hydroxylated anatase TiO2(001) at a terminal OH coverage of 4.7 nm⁻², Ti atom (in C12H30N3Ti; bonded to 3 N, and to O of the surface) of the adsorbed product of the step O-H* + Ti(NEt2)4 → O-Ti(NEt2)3* + HNEt2, at a coverage of 0.78/nm² by HSE06 ΔSCF on r2SCAN+rVV10 geometries (remark: its lab check passed, but had no case like this; the real surface's full reconstruction is left out; the product may have lower forms; less sure for a transition metal in a compound) -> Ti 2p3/2 binding energy shift relative to the substrate peak -3.09 eV
clean TiN(100) surface, surface Ti atom (bonded to 5 N, and to N of the adsorbate; level with the adsorbate-free surface's top heavy atom) beside the adsorbed product of the step SiH3(NSi2H6) → SiH3* + NSi2H6*, at a coverage of 0.86/nm² by r2SCAN ΔSCF on r2SCAN+rVV10 geometries (remark: its lab check passed, but had no case like this; the program warned about the relaxation's electronic state; the product may have lower forms) -> Ti 2p3/2 binding energy shift relative to the substrate peak 0.17 eV, initial-state component of the Ti 2p3/2 binding energy shift with respect to the substrate line 0.27 eV, final-state contribution to the Ti 2p3/2 core-level shift relative to the substrate peak -0.10 eV